Computed values

The reaction O-H* + TiI4 → O-TiI3* + HI on amorphous SiO2 with 4.1 OH per 100 Å² of surface (at a gas pressure of 10 Pa, in a 1.45 nm² simulation cell) was studied in transition-state theory on HSE06-D3(BJ)//r2SCAN+rVV10 (remark: not checked against measurements; one patch of a glass that a learned potential made; the slab has a lower form), where its Arrhenius activation energy of desorption of the gaseous product (250 °C) equals 0.25 eV and its log10 of the rate constant of desorption of the gaseous product in s⁻¹ (250 °C) equals 11.9.